DFT results

PBEsol gives substitutional Cl on the Se site (next to 2 Cu and 2 Rh) in Cu$_2$RhSe$_4$ (space group P2/m) (substituted fraction x = 1/16) a substitution energy of -0.11 eV.

HSE06 predicts that Cd substituting for Al in TiCu2Al (space group Fm-3m) (1 in 8) has a substitution energy of 0.92 eV.

r²SCAN gives substitutional La on the Sr site in Sr$_2$Pd$_4$GeAs$_3$ (space group C222) (substituted fraction x = 1/6) a substitution energy of -0.94 eV.

LDA gives substitutional Pt on the Ge site in A15 Cr$_3$Ge (substituted fraction x = 1/8) (remark: doubtful: it includes the strain energy of another functional's geometry) a substitution energy of 0.70 eV.

r²SCAN gives substitutional Na on the Sr site (site 2 of 2) in Sr$_2$CuSi (space group R3m) (substituted fraction x = 1/26) a substitution energy of 0.87 eV.

r2SCAN+rVV10 gives substitutional vanadium on the Ti site in Ti$_2$MnSe$_6$ (space group C2/m) (substituted fraction x = 1/6) a substitution energy of 1.35 eV.

PBEsol gives substitutional Cu on the Ni site in O1-NiO$_2$ (substituted fraction x = 1/9) (remark: doubtful: it includes the strain energy of another functional's geometry) a substitution energy of 1.96 eV.

HSE06 predicts that substitutional Pd on the Mo site in Mo$_2$Ga$_2$C (space group P6$_3$/mmc) (substituted fraction x = 1/16) has a substitution energy of 0.49 eV.

PBEsol gives substitutional Mg on the Zn site (next to 7 Cu, 1 Pt and 6 Zn) in PtCu$_2$Zn$_3$ (space group P-3m1) (substituted fraction x = 1/18) a substitution energy of -0.11 eV.

LDA predicts that substitutional In on the Hf site (8-fold site) in Hf$_5$Ge$_3$ (space group P6$_3$/mcm) (substituted fraction x = 1/20) (remark: doubtful: it includes the strain energy of another functional's geometry) has a substitution energy of 2.23 eV.

r²SCAN predicts that substitutional Bi on the Si site (site 1 of 4) in WMoSi$_4$C$_6$ (space group P3m1) (substituted fraction x = 1/16) has a substitution energy of 4.92 eV.

r2SCAN+SOC predicts that substitutional Zn on the Al site (next to 6 Al, 2 Nb, 2 Ti and 2 W) in TiNbWAl$_5$ (space group P4/mmm) (substituted fraction x = 1/20) has a substitution energy of 0.21 eV.

HSE06 gives substitutional Pt on the Zr site in rock-salt ZrN (substituted fraction x = 1/27) (remark: doubtful) a substitution energy of 5.27 eV.

PBEsol predicts that Ir substituting for Pt in Pt2Al (space group Fm-3m) (1 in 16) has a substitution energy of 1.11 eV.

r2SCAN+D3(BJ) gives substitutional Pd on the Mg site in antifluorite Mg$_2$C (substituted fraction x = 1/32) (remark: doubtful: it includes the strain energy of another functional's geometry) a substitution energy of 2.01 eV.

PBEsol gives substitutional Se on the As site in AgIn$_3$As$_2$S$_2$ (space group P-4m2) (substituted fraction x = 1/8) a substitution energy of -0.11 eV.

PBEsol gives substitutional Pb on the In site (next to 4 As) in In$_2$Al$_5$P$_2$As$_5$ (space group Cm) (substituted fraction x = 1/6) a substitution energy of 1.40 eV.

r²SCAN predicts that substitutional Ca on the Pd site in cubic PdSe$_2$ (substituted fraction x = 1/8) (remark: doubtful) has a substitution energy of -2.65 eV.

vdW-DF2 gives substitutional As on the Si site in Cu$_2$ZnSiSe$_4$ (space group Pmn2$_1$) (substituted fraction x = 1/4) (remark: doubtful: it includes the strain energy of another functional's geometry) a substitution energy of 1.38 eV.

vdW-DF-cx gives substitutional Pb on the Sn site (site 3 of 8) in Sn$_8$Ge$_7$Si (space group P1) (substituted fraction x = 1/16) (remark: doubtful: it includes the strain energy of another functional's geometry) a substitution energy of 0.66 eV.

PBEsol gives substitutional Sn on the Al site (next to 2 P and 2 Sb) in Al$_3$PAsSb (space group C222$_1$) (substituted fraction x = 1/12) a substitution energy of 1.34 eV.

HSE06 predicts that substitutional Ag on the Rh site in RhSn$_2$ (space group I4/mcm) (substituted fraction x = 1/8) (remark: doubtful) has a substitution energy of 1.99 eV.

TM predicts that substitutional Ag on the Sn site (next to 3 Br and 3 I) in Sn$_3$Br$_2$I$_4$ (space group P-3m1) (substituted fraction x = 1/12) (remark: doubtful: it includes the strain energy of another functional's geometry) has a substitution energy of 1.62 eV.

vdW-DF3-opt2 gives substitutional Pt on the Hg site in cinnabar-type HgSe (space group P3$_2$21) (substituted fraction x = 1/12) (remark: doubtful: it includes the strain energy of another functional's geometry) a substitution energy of 0.74 eV.